At the r2SCAN+SOC level, the (001) surface of Mg2LaY2 (Cmcm) (11.0 Å film) shows a work function of 3.40 eV.
According to PBEsol+DMFT, Fe₃Pt₄Cu (P4/mmm, No. 123) has a largest lasting moment of a d shell in the paramagnet of 2.585 μB and a largest instantaneous moment of a d shell of 2.818 μB.
According to PBEsol, La₂Y₄Sn₃N₂ (I-4m2, No. 119) has a volume of 25.7 Å³/atom.
According to r2SCAN, a N atom occupying an O lattice site (N(O)) (next to 4 In) in ordered In₁.₅Al₀.₅O₃ (P-6m2, No. 187) (1 out of 18) has a net spin moment of the cell of 1 μB and a largest spin moment on one atom of 0.653 μB.
At the vdW-DF-cx level, Fe₈Si(110) surface (I4/mmm, No. 139) (10.3-Å-thick slab) shows a magnetic moment of 2.01 μB/atom.
According to PBEsol+SOC, the (10-10) surface of GdNiAl (P-62m) (5.9 Å film) has a density of states within about 0.2 eV of the Fermi level of 1.066 states/eV per atom, a largest spin moment on one atom of 6.773 μB and a largest orbital moment on one atom, in size of 0.104 μB.
According to r2SCAN, a neutral vacant Si site (Va(Si)) (site 9 of 15) in ordered Sn₀.₀₆₂₅Si₀.₉₃₇₅ (P3m1, No. 156) (64-site supercell) (remark: doubtful: the cells may differ in a second way, such as a distortion that only some of them made, so their differences needn't come from the stated change) has a mean outward shift of the defect site's first shell of neighbours of 0.056 Å and a largest shift of a host atom of 0.287 Å.
According to PBEsol, In₅NP₃As(11-20) surface (R3m, No. 160) (8.1-Å-thick slab) has a surface energy of 0.51 J/m2.
According to r2SCAN+rVV10, a neutral vacant Ga site (Va(Ga)) (site 7 of 8) in ordered GaP₀.₂₅As₀.₃₇₅Sb₀.₃₇₅ (P3m1, No. 156) (supercell size: 48 atoms, reference: pure elements) has a formation energy of 3.83 eV.
According to HSE06, Au₂Cu₃Al₂(001) surface (C2/m, No. 12) (6.3-Å-thick slab) (remark: doubtful: it includes the strain energy of another functional's geometry) has a surface energy of 1.27 J/m2.
At the HISS level, a slab model of the (001) surface of RuNiSi (thickness: approx. 10 Å, indexing: ordered cell, substitution: Co for outermost Ni) shows a magnetic moment of 0.60 μB/atom.
According to PBEsol, the (100) surface of CaIrSn (P4/nmm) (6.6 Å film) has a work function of 3.33 eV.
At the HSE12 level, HfZr3N (Pm-3m) shows a density of states within about 0.4 eV of the Fermi level of 0.615 states/eV per atom.
At the rVV10 level, TaSn₄S₅Se₅ (Cm, No. 8) shows a density of states within about 0.4 eV of the Fermi level of 0.175 states/eV per atom.
At the HSE06 level, YTaN₂(10-10) surface (R-3m, No. 166) (5.6-Å-thick slab) shows a density of states within about 0.2 eV of the Fermi level of 0.279 states/eV per atom.
According to PBEsol, AgF₂H(11-20) surface (R-3m, No. 166) (9.2-Å-thick slab) has an ionization potential of 5.81 eV.
According to v2-sregTM, MgLaYAl(110) surface (F-43m, No. 216) (7.9-Å-thick slab) has a work function of 3.59 eV.
According to r2SCAN0+SOC, a neutral Cd-on-Te antisite (site 6 of 6) in Cd8SSeTe6 (Cm) (32-atom cell) has a computed widest gap near the Fermi level of 0.798 eV and a computed gap between filled and empty levels of 0.798 eV.
At the HSEsol level, the (10-10) surface of Sc4Ni2ZnGa (R-3m) (6.6 Å film) shows a work function of 3.35 eV.
At the HSE06 level, a neutral vacant P site (Va(P)) (site 2 of 2) in ordered Sr₂PCl₀.₅Br₀.₅ (P2/m, No. 10) (32-site supercell) shows a computed widest gap near the Fermi level of 1.051 eV and a computed gap between filled and empty levels of 0.000 eV.
At the r2SCAN level, a Si atom occupying a Ga lattice site (Si(Ga)) (14-fold site) in Ru₃PtGa₄ (R-3m, No. 166) (1 out of 16) shows a density of states within about 0.4 eV of the Fermi level of 0.292 states/eV per atom.
According to HSE06, Zr₅Ru₄Cu(110) surface (P4/mmm, No. 123) (4.6-Å-thick slab) has a work function of 3.86 eV.
According to r2SCAN+D4, ordered Mg₀.₂₅Cd₀.₂₅Zn₀.₅Se (I-42m, No. 121) has a computed widest gap near the Fermi level of 1.952 eV and a computed gap between filled and empty levels of 1.952 eV.
According to PBEsol, ordered Rb₀.₅Li₀.₅HBr₂ (I222, No. 23) has a formation energy of -1.10 eV/atom.
At the PBEsol level, CaMg₄Pd₂ (P4₂/mnm, No. 136) shows a density of states within about 0.4 eV of the Fermi level of 0.429 states/eV per atom, a shear modulus (Hill average) of 18.23 GPa, a Young's modulus (Hill average) of 49.30 GPa, an elastic constant C11 of 70.40 GPa, an elastic constant C12 of 42.01 GPa and an elastic constant C13 of 49.99 GPa.
At the SevenNet-l3i5 (machine-learned potential) level, RuCo5Cu2 (Immm) shows a volume of 11.4 Å³/atom.
According to HISS, pseudobrookite-type FeTi₂O₅(001) surface (20.0-Å-thick slab) has a largest spin moment on one atom of 3.553 μB.
According to PBEsol, a Mn atom occupying a Cu lattice site (Mn(Cu)) in NpCu₂Ge₂ (I4/mmm, No. 139) (1 out of 10) has a substitution energy of 0.57 eV.
According to PBEsol, I substituting for Se (site 2 of 5) in Cd3Zn3Se5Te (P3m1) (1 in 15) has a substitution energy of 1.05 eV.
At the HSE06 level, a Br atom occupying an O lattice site (Br(O)) in α-AgGaO₂ (R-3m, No. 166) (25% Br doping) shows a computed gap between filled and empty levels of 0.000 eV.
According to r2SCAN, CaYAgAl(110) surface (F-43m, No. 216) (12.8-Å-thick slab) has a surface energy of 0.93 J/m2.
At the r2SCAN+rVV10 level, Ir₂Co(100) surface (C2/m, No. 12) (14.0-Å-thick slab) shows a work function of 5.08 eV.